Calculated properties

crystal; symmetry; system; functional; remark; result
rhombohedral PbSnCl4; R-3m; -3.6% (11-20) biaxial strain; PBE; -; "strain energy per atom 12.38 meV per atom; average in-plane stress (tensile positive) -2.061 GPa"
AlN; P-6m2; -; SevenNet-0+D3(BJ) (machine-learned potential); -; energy relative to wurtzite 635.6 meV per atom
trigonal In2PN; P3m1; -; PET-OMAD-S+D3(BJ) (machine-learned potential); -; V/N 19.7 Å^3/atom
tetragonal PbCaNb2O6; P4/mmm; -; MACE-MPA-0 (machine-learned potential); without LO-TO splitting; highest Γ-point phonon frequency 604 cm-1
HfZrSe4; -; nanosheet; PBEsol; -; ionization energy 5.49 eV
rhombohedral InGaO3; R3c; -1.5% (0001) biaxial strain; AM05; -; "hole effective mass (harmonic mean over directions) 1.423 mₑ; strain energy per atom 6.052 meV per atom; average in-plane stress (tensile positive) -5.835 GPa"
TiIrSi; Pnma; -; PBE; -; DOS near EF (about ±0.4 eV) 0.652 states/eV per atom
orthorhombic W4GeSi7; Amm2; at 2 gigapascals; r2SCAN; -; "longest Si–X distance (X = first-shell neighbor) 2.658 Å; volume change -0.855 %"
monoclinic ScInN2; C2/m; +0.8% (001) biaxial strain; PBE; -; "cell parameter a 10.91 Å; b lattice parameter 3.296 Å; unit-cell parameter c 5.610 Å; ρ 6.271 g/cm3; mean nearest-neighbour distance 2.284 Å; minimum first-shell coordination distance d_min of Sc 2.268 Å"
orthorhombic TlSbSn2O6; Amm2; -; PBEsol; -; "ρ 7.936 g/cm3; mean nearest-neighbour distance 2.102 Å; cell parameter a 8.122 Å; b lattice parameter 5.762 Å; unit-cell parameter c 5.898 Å; avg. NN distance at the Sn site (4 neighbors) 2.043 Å"
tetragonal PdZnAl4; I422; +2.4% (100) biaxial strain; PBE; -; "DOS near EF (about ±0.2 eV) 0.360 states/eV per atom; strain energy per atom 6.291 meV per atom; average in-plane stress (tensile positive) 2.881 GPa"
monoclinic Mg2CdZnTe4; Pm; Pm site ordering, fraction of unlike pairs = 62%; r2SCAN+D3(BJ)-ATM; doubtful: it includes the strain energy of another functional's geometry; ΔE relative to the Pm ordered structure (46% unlike pairs) 2.087 meV per atom